HSE06+D3(BJ)//r2SCAN+rVV10 run on Bi 6-atom cluster on dimerized Si(100)-(2×1) carrying a single H on every dimer atom, putative global minimum, unreacted with the surface (remark: the same calculation in r2SCAN+rVV10 missed its lab check) finished: per-atom atomization energy of the supported cluster, to free atoms and the bare surface = 2.32 eV, ΔE of fission into supported clusters of size 4 and 2 = 1.88 eV
GGA-PBEsol run on Pt_6 on TiN(111):NH, with NH in all sites of the next N layer, putative global minimum, unreacted with the surface (remark: the same calculation in r2SCAN+rVV10 missed its lab check; a larger cell may hold a lower, longer shape; the program warned about an electronic state; an idealized termination) finished: per-atom atomization energy of the supported cluster, to free atoms and the bare surface = 4.33 eV
HSE06+D3(BJ)//r2SCAN+rVV10 run on 4-atom Ni cluster on a free-standing MoS2 monolayer with 1/16 of the top-layer S atoms removed, putative global minimum, unreacted with the surface (remark: the same calculation in r2SCAN+rVV10 missed its lab check) finished: per-atom atomization energy of the supported cluster, to free atoms and the bare surface = 3.03 eV
HSE06+D3(BJ)//r2SCAN+rVV10 run on a 6-atom Ru cluster on α-cristobalite SiO2(101) with 4.9 Si-CH3 per nm², lowest form found, unreacted with the surface (remark: the same calculation in r2SCAN+rVV10 missed its lab check; the program warned about an electronic state) finished: per-atom atomization energy of the supported cluster, to free atoms and the bare surface = 2.85 eV
GGA-PBEsol run on cluster of 4 platinum atoms on the ruthenium (0001) surface with a quarter monolayer of oxygen ordered (2×2) in hcp hollow sites, putative global minimum, unreacted with the surface (remark: the same calculation in r2SCAN+rVV10 missed its lab check; a larger cell may hold a lower, longer shape; rests on an intact structure that is metastable against reacting with the surface; the program warned about an electronic state) finished: per-atom atomization energy of the supported cluster, to free atoms and the bare surface = 5.52 eV
GGA-PBEsol run on 5-atom Pt cluster on bare β-Si3N4(0001), putative global minimum, unreacted with the surface (remark: the same calculation in r2SCAN+rVV10 missed its lab check; the program warned about an electronic state; the surface is metastable, as it has a lower form) finished: per-atom atomization energy of the supported cluster, to free atoms and the bare surface = 5.97 eV